First-principles data

SnGe4O5 in C2/m, no. 12 / DFT (PBEsol) / ΔH_f: -1.1 eV/atom